Ag2AuGaF6 in No. 12, (0 1 0) face, 17.1-Å-thick slab / WC / electron affinity: 5.0 eV
ScAl5N6 in No. 157, (10-10) face, 14.3-Å-thick slab / r2SCAN / electron affinity: 2.5 eV
Pb4GeTe5 in No. 166, (11-20) face, 4.5-Å-thick slab / r2SCAN / electron affinity: 3.6 eV
KNO2 in No. 14, (0 1 0) face, 4.8-Å-thick slab / LDA / electron affinity: 2.7 eV
zinc-blende BP in No. 216, (1 1 0) face, 19.2-Å-thick slab / r2SCAN / electron affinity: 5.1 eV
pyrite-type PbO2, (0 0 1) face, 10.8-Å-thick slab / r2SCAN / electron affinity: 7.5 eV
In3Al2N2P3 in No. 44, (1 0 0) face, 5.6-Å-thick slab / PBEsol / electron affinity: 4.6 eV
HgZnSe2 in No. 8, (0 1 0) face, 6.2-Å-thick slab / r²SCAN+rVV10 / electron affinity: 4.3 eV
FrVTe2 in No. 15, (0 0 1) face, 5.6-Å-thick slab / r2SCAN / electron affinity: 3.8 eV
BaGaSbF in No. 129, (1 0 0) face, 9.6-Å-thick slab / TM / electron affinity: 3.1 eV
K3Na3Bi2 in No. 156, (11-20) face, 5.6-Å-thick slab / PBEsol / electron affinity: 2.3 eV
CaGa2SiN4 in No. 121, (1 0 0) face, 7.4-Å-thick slab / HISS+SOC / electron affinity: 4.8 eV
CdZnSeTe in No. 9, (0 1 0) face, 17.2-Å-thick slab / MS-PBEl / electron affinity: 3.9 eV
KGa in Pnma, (010) surface, 8.9 Å film / PBEsol / electron affinity: 2.5 eV
LiH2N in C2/c, sheet, 3 layers / optB88-vdW / electron affinity: 1.8 eV
SnS in No. 19, (0 0 1) face, 19.4-Å-thick slab / HSE06 / electron affinity: 3.5 eV [observed: SnS (Pnma): electron affinity 3.65 eV (single crystal, 300 K, XPS and IPES)]